DFT results

When the reaction Ru(tmm)(CO)3 → Ru(tmm)(CO)2* + CO (Ru(tmm)(CO)3 = tricarbonyl(trimethylenemethane)ruthenium) at a full inhibitor layer of (dimethylamino)trimethylsilane (bound by SiMe3(NMe2) + H* → SiC3H9* + C2H7N; 2.3 per nm²), less one molecule per cell, on rutile SnO2(110) terminated by 4.7 terminal and 4.7 bridging OH groups per nm² (1.29 nm² cell) is calculated with r2SCAN+rVV10 (remark: an unconfirmed saddle; sensitive to the slab's thickness), the dTS(Ru–O), reacting atoms is 2.62 angstrom and the dTS(Ru–C), reacting atoms is 2.63 angstrom.
When the reaction [C2H3O2]* + Ru(acac)2(CO)2 → [C2H3O2]Ru(acac)2(CO)* + CO (Ru(acac)2(CO)2 = bis(acetylacetonato)dicarbonylruthenium) at a full inhibitor layer of acetic acid (bound by AcOH → C2H3O2* + ½ H2; 7.6 per nm²), less one molecule per cell, on clean Ru(0001) (1.57 nm² cell) is calculated with r2SCAN+rVV10 (remark: an unconfirmed saddle), the dTS(Ru–O), reacting atoms is 2.10 angstrom and the dTS(Ru–C), reacting atoms is 2.63 angstrom.